When gas-phase ligand exchange between Sn(CH$_{3}$)$_{2}$Cl$_{2}$ and Al(CH$_{3}$)$_{3}$ to form Sn(CH$_{3}$)$_{3}$Cl and Al(CH$_{3}$)$_{2}$Cl is calculated with ωB97X-D3(BJ), the Sn-Cl distance (reacting bond in the first reactant) is 2.32 Å, the Sn-Cl Mayer bond order (reacting bond in the first reactant) is 0.96, the Hirshfeld charge on the Sn in the first reactant is 0.55 e, the Al-C distance (reacting bond in the second reactant) is 1.96 Å, the Al-C Mayer bond order (reacting bond in the second reactant) is 1.05 and the Hirshfeld charge on the Al in the second reactant is 0.59 e.